- germanium telluride (R3m, no. 160), polar rhombohedral structure, in compression along [2-1-10], other stresses relaxed: DFT-r2SCAN bond distance r_Ge–Te (bond stretched most by the load, compressive strain 0%) 3.297 angstrom, bond distance r_Ge–Te (bond stretched most by the load, compressive strain 0.8%) 3.299 angstrom, bond distance r_Ge–Te (bond stretched most by the load, compressive strain 2%) 3.314 angstrom, bond distance r_Ge–Te (bond stretched most by the load, compressive strain 4%) 3.358 angstrom, bond distance r_Ge–Te (bond stretched most by the load, compressive strain 6%) 3.431 angstrom, bond distance r_Ge–Te (bond stretched most by the load, compressive strain 8%) 3.496 angstrom